Computed values

When the gas-phase reaction e + PH3 → PH2 + H⁺ + 2e is calculated with B2GP-PLYP-D3(BJ)//ωB97X-D3(BJ) (remark: not checked against measurements), the thermochemical threshold Eth(0 K) is 16.96 eV.
We ran PBE0-D3(BJ)//ωB97X-D3(BJ) on the polar dissociation of an isolated CH2FCH=CH2 molecule to CHFCHCH2⁺ and H⁻ by electron impact (parent molecule: 3-fluoropropene) (remark: not checked against measurements) and found that its thermochemical threshold Eth(0 K) is 10.68 eV.
When the ZrF2(OH)⁻ + OH channel of dissociative attachment to ZrF2(OH)2 in the gas phase is calculated with PBE0-D3(BJ)//ωB97X-D3(BJ) (remark: not checked against measurements), the thermochemical threshold Eth(0 K) is 4.69 eV.
We ran ωB97M-V//ωB97X-D3(BJ) on the gas-phase dissociative electron attachment e⁻ + AlH2Me → AlHMe⁻ + H (remark: not checked against measurements) and found that its thermochemical threshold Eth(0 K) is 2.70 eV.